When the (1 1 0) surface plane of tetrataenite (NiFe) (d_slab = 8.9 Å) is calculated with GGA-PBE, the net magnetic moment μ is 1.71 μ_B/atom.
When TaVTi2O8 (Immm, #71) is calculated with BLYP, the net magnetic moment μ is 0.17 μ_B/atom.
When the (110) surface of VMn2Si (Fm-3m) (4.0 Å film) is calculated with GGA-PBEsol (remark: doubtful), the net magnetic moment μ is 0.67 μ_B/atom.
We ran GGA-PBEsol on the CoCu2 (1 1 0) surface (C2/m, #12) (d_slab = 4.7 Å) and found that its net magnetic moment μ is 0.59 μ_B/atom.
When Fe2Co (Cmme, #67) is calculated with GGA-PBE, the net magnetic moment μ is 2.22 μ_B/atom.
When the TiVO4 (0 1 0) surface (Cmmm, #65) (d_slab = 13.0 Å) is calculated with AM05, the net magnetic moment μ is 0.17 μ_B/atom.
When the PdFe3 (1 1 0) surface (Fm-3m, #225) (d_slab = 8.3 Å) is calculated with GGA-PBEsol, the net magnetic moment μ is 2.22 μ_B/atom.
When the (0001) surface of hcp Gd (P63/mmc) (8.5 Å film) is calculated with RPBE, the net magnetic moment μ is 8.15 μ_B/atom.
When the (11-20) surface of CuFeSe2 (P3m1) (5.9 Å film) is calculated with GGA-PBEsol, the net magnetic moment μ is 0.59 μ_B/atom.
When the L11 NiCu (11-20) surface (d_slab = 7.5 Å) is calculated with GGA-PBE, the net magnetic moment μ is 0.20 μ_B/atom.
When a two-dimensional crystal of CoPd5I2 (I4/mmm, #139) (1L) is calculated with rVV10, the net magnetic moment μ is 0.51 μ_B/atom.
We ran LDA on the MnSeO3 (1 0 0) surface (Pnma, #62) (d_slab = 6.0 Å) (remark: not the ground state) and found that its net magnetic moment μ is 1.00 μ_B/atom.
We ran r²SCAN on V2MnFe (P4/mmm, #123) (remark: doubtful) and found that its net magnetic moment μ is 0.24 μ_B/atom.
We ran LDA on the (110) surface of MnAu4 (I4/m) (13.6 Å film) and found that its net magnetic moment μ is 0.83 μ_B/atom.
We ran LDA on the beta-CsCrCl3 (1 0 0) surface (d_slab = 12.4 Å) (remark: not the ground state) and found that its net magnetic moment μ is 0.80 μ_B/atom.
We ran GGA-PBEsol on FePb2TaO6 (Fm-3m, #225) and found that its net magnetic moment μ is 0.50 μ_B/atom.
We ran revPBE on the L12 Fe3Pt (1 1 1) surface (d_slab = 8.6 Å) and found that its net magnetic moment μ is 2.21 μ_B/atom.
We ran GGA-PBEsol on a (110)-oriented film of FeRh (~8 Å thick, outermost Fe replaced by Mg) and found that its net magnetic moment μ is 1.11 μ_B/atom.
When a two-dimensional crystal of Fe3SSe2 (P3m1, #156) (1L) is calculated with LDA (remark: doubtful), the net magnetic moment μ is 0.16 μ_B/atom.
When D019 WCo3 (P63/mmc, #194) is calculated with GGA-PBEsol, the net magnetic moment μ is 0.19 μ_B/atom.
We ran AM05 on the (111) surface of L12 PdNi3 (Pm-3m) (4.2 Å film) and found that its net magnetic moment μ is 0.60 μ_B/atom.
We ran GGA-PBE on a (001) film of Pt2Ni3Cu (about 12 Å thick ({101} on the underlying tetragonal axes), with Ir for the outermost Ni) and found that its net magnetic moment μ is 0.24 μ_B/atom.
When the Fe2O3 (0001) surface (R-3c, #167) (d_slab = 4.4 Å) is calculated with GGA-PBEsol (remark: doubtful), the net magnetic moment μ is 0.27 μ_B/atom.
We ran GGA-PBE on a (010)-oriented film of FeB (~7 Å thick, outermost Fe replaced by Co) (remark: doubtful) and found that its net magnetic moment μ is 0.37 μ_B/atom.
When Cu2Sb-type MnAlGe is calculated with LDA, the net magnetic moment μ is 0.66 μ_B/atom. When it is measured, the saturation moment per atom is 0.567 μB (Cu2Sb type, spontaneous moment).
When a (001)-oriented film of Co3Pd2 (t_film ≈ 8 Å, surface ∥ parent {210}_cubic, outermost Pd → Ag) is calculated with WC, the net magnetic moment μ is 1.13 μ_B/atom.
When TiAuCu2 (P4/mmm, #123) is calculated with GGA-PBEsol, the net magnetic moment μ is 0.12 μ_B/atom.
We ran r2SCAN+D3(BJ) on a two-dimensional crystal of VMoO5 (P4/n, #85) (2L) and found that its net magnetic moment μ is 0.14 μ_B/atom.
We ran GGA-PBE on the alpha-MnTe (11-20) surface (P63/mmc, #194) (d_slab = 6.3 Å) (remark: not the ground state) and found that its net magnetic moment μ is 2.07 μ_B/atom.
When HfMnGe (P-62m) is calculated with r²SCAN, the net magnetic moment μ is 0.89 μ_B/atom.
We ran WC on the VO2 (0 0 1) surface (Pnma, #62) (d_slab = 16.8 Å) and found that its net magnetic moment μ is 0.33 μ_B/atom.
When TiV3O8 (C2/m, #12) is calculated with r2SCAN+rVV10, the net magnetic moment μ is 0.25 μ_B/atom.